First-principles data

GaAlNP in P3m1, (11$\bar{2}$0) face, d$_{slab}$ = 7.0 Å by DFT (PBEsol) → electron affinity 4.3 eV
Hf$_3$Ta$_3$ZrV$_2$ in R3 by DFT (LDA) → calculated band gap 0.0 eV
NaSrAs in F$\bar{4}$3m, (110) face, d$_{slab}$ = 12.6 Å by DFT (r2SCAN) → surface energy 0.6 J/m²
Hf$_3$Rh$_4$In in R$\bar{3}$m, Vac$_{\mathrm{Hf}}^{×}$ (8-fold site), 32-atom cell, chemical potentials of the pure elements by OFR2 (remark: doubtful: it includes the strain energy of another functional's geometry) → defect formation energy 3.0 eV
TaNb3W4 in I4mm by DFT (r2SCAN) → density 14.72 g/cm³, mean distance to the nearest neighbour 2.773 Å, lattice constant a 4.545 Å, lattice constant c 13.05 Å, mean distance from Nb to its 14 nearest neighbours 2.996 Å, mean distance from Ta to its 14 nearest neighbours 2.995 Å
MgPb$_3$SnS$_5$ in R3m, (11$\bar{2}$0) face, d$_{slab}$ = 6.1 Å by DFT (r2SCAN) → ionization potential 4.5 eV
La$_2$Au$_4$GaGe$_3$ in P$\bar{4}$m2, Cu$_{\mathrm{Ga}}$, 1/4 substitution by MACE-MPA-0 (machine-learned potential) → substitution energy 0.6 eV
Ba$_2$HgO$_2$Br$_2$ in C2/m, (010) face, d$_{slab}$ = 4.2 Å by hybrid DFT (HSE06) → calculated band gap 4.9 eV
Sc3Au2Ga4 in C2/m, Zn substituting for Ga (next to 1 Au and 2 Ga), 1 in 16 by DFT (PBEsol) → substitution energy 0.2 eV
K3NbSe2Te2 in Fmm2, (110) surface, 20.2 Å film by hybrid DFT (HSE06) → surface energy 0.2 J/m²
Heusler Co$_2$MnGa, Re$_{\mathrm{Mn}}$, x_Re = 25% by DFT (LDA) → density of states within about 0.4 eV of the Fermi level 0.630 states/eV per atom, spin polarisation near the Fermi level 47.99 %, net spin moment of the cell 15.99 μB, largest spin moment on one atom 2.691 μB
Hf$_3$ZrC$_2$N$_2$ in P4mm, B$_{\mathrm{C}}$ (next to 5 Hf and 1 Zr), 1/8 substitution by DFT (PBEsol) → substitution energy 1.0 eV
SrPd$_2$Si$_2$ in I4/mmm, (100) face, d$_{slab}$ = 4.3 Å by hybrid DFT (HSE06) (remark: doubtful) → density of states within about 0.2 eV of the Fermi level 0.501 states/eV per atom
YZr4N4 in I4/m, (001) surface, 6.8 Å film by hybrid DFT (HSE06) → calculated band gap 0.0 eV
BaPd$_2$Cu$_3$ in P6/mmm, Au$_{\mathrm{Pd}}$, 1/12 substitution by MACE-MPA-0 (machine-learned potential) → substitution energy 0.0 eV
Sc$_2$Hf$_3$Zr$_3$N$_8$ in Fmmm by DFT (PBEsol) → density of states within about 0.4 eV of the Fermi level 0.289 states/eV per atom, energy of mixing from ScZr3N4 and ScHf3N4 in the Pm-3m structure -1.464 meV/atom
Ru$_5$Pt$_7$ in Cm, C$_{\mathrm{i}}^{×}$, 36-atom cell, Pt-rich growth conditions by hybrid DFT (HSE06) (remark: doubtful: it includes the strain energy of another functional's geometry) → defect formation energy 1.4 eV
LaW$_2$Si$_2$C in P4/mmm, Bi$_{\mathrm{Si}}$, 1/8 substitution by PET-OMat-S (machine-learned potential) → substitution energy 2.3 eV
thortveitite-type In$_2$Si$_2$O$_7$, Zr$_{\mathrm{In}}$, 1/8 substitution by PET-OMat-S+D3(BJ) (machine-learned potential) → substitution energy -4.5 eV
Ba$_2$RuN$_2$ in I4/mmm, La$_{\mathrm{Ba}}$, 1/10 substitution by hybrid DFT (HSE06) → calculated widest gap near the Fermi level 0.214 eV, calculated gap between filled and empty levels 0.000 eV
Sb$_2$SSe$_2$ in R3m, isolated sheet, 3-layer-thick film by r²SCAN+rVV10 (remark: doubtful: the gap is so narrow that the bands may be inverted) → mean electron mass 0.14 electron masses
PtGe2 in P-1, neutral Pt vacancy, 36-atom cell, Ge-rich by MACE-MPA-0 (machine-learned potential) → defect formation energy 1.8 eV
A15 Nb$_3$Al in Pm$\bar{3}$n, Ni$_{\mathrm{Al}}$, 1/8 substitution by hybrid DFT (HSE06) → density of states within about 0.4 eV of the Fermi level 0.953 states/eV per atom
Zr3NbCo8 in Cm, neutral Zr-on-Co antisite (site 4 of 4), 36-atom cell by HSE12s → density of states within about 0.4 eV of the Fermi level 0.678 states/eV per atom
orthorhombic CuGeO$_3$, Pb$_{\mathrm{Ge}}$, 1/8 substitution by PBEsol+DMFT (remark: not the ground state) → largest lasting moment of a d shell in the paramagnet 0.885 μB, largest instantaneous moment of a d shell 0.952 μB
Li$_4$MoO$_5$ in P$\bar{1}$, H$_{\mathrm{O}}$ (site 2 of 5), 1/20 substitution by BEEF-vdW → calculated widest gap near the Fermi level 2.338 eV, calculated gap between filled and empty levels 0.447 eV
Ca$_3$Ga$_4$Al$_2$ in C2/m, (010) face, d$_{slab}$ = 8.8 Å by DFT (PBEsol) → work function 3.9 eV
Y$_6$S$_3$Te$_2$Se$_4$ in P1 by r²SCAN+D3(BJ) → energy of formation -2.1 eV per atom
Cd$_3$HgSeTe$_3$ in Cm by hybrid DFT (HSE06) → shortest distance between two atoms 2.659 Å
Cu2Al in P-3m1, (10-10) surface, 14.2 Å film by DFT (PBEsol) (remark: doubtful: the cells may differ in a second way, such as a distortion that only some of them made, so their differences needn't come from the stated change) → density of states within about 0.2 eV of the Fermi level 0.319 states/eV per atom
ZnAc$_2$O$_4$ in I4/mmm by DFT (r2SCAN) → calculated band gap 1.3 eV
TiMoCo$_6$ in Pmm2 by DFT (PBEsol) → density of states within about 0.4 eV of the Fermi level 1.286 states/eV per atom, spin polarisation near the Fermi level -5.51 %, largest spin moment on one atom 0.493 μB